| compound | symmetry | system | method | remark | unpaired electrons (charge +4) | unpaired electrons (charge +3) | unpaired electrons (charge 0) | unpaired electrons (charge -1) | unpaired electrons (charge -2) | local moment on the Be atom (charge +3, in its PAW sphere) [μB] |
|---|---|---|---|---|---|---|---|---|---|---|
| 4H-SiC | P63mc | Be on C's site, on the 2a site with 4 Si neighbours at a mean 1.89 Å | r2SCAN meta-GGA | the spin is unsure | 0.0 | 1 | 2 | 1 | 0.0 | 0.07 |